NaGaSeTe [P4/mmm], lattice parameters set to CuGaSeTe values by PBE => mean distance to the closest neighbouring atom 2.739 Å, average Na-site bond length (6 nearest neighbors) 2.757 Å
La3FeAl2O9 [P4/mmm], under biaxial strain of +2% in the (110) plane by SevenNet-0 (machine-learned potential) => volume 11.8 Å3/atom
TaIrCo2 [P4/mmm] by PBEsol => elastic Debye temperature θ_D 457.1 K
ordered NaGeCl1.5Br1.5 [P-4m2] by SevenNet-l3i5 (machine-learned potential) (remark: without LO-TO splitting) => highest Γ-point phonon frequency 184 cm^-1
Ca5Ge3H [I4/mcm] by revPBE => computed band-gap energy 0.00 eV
Ni3ZnO4 [Pm-3n] by PBE+rVV10L => N(E) within ~0.4 eV of E_F 0.357 states/eV per atom
CaGa5 [F-43m], at 1 GPa by PET-MAD-S 1.6 (machine-learned potential) => volume 19.3 Å3/atom
SnBiSbTe4, ultrathin sheet, under an in-plane biaxial strain of -3% by WC (remark: doubtful) => m_e* 0.24 mₑ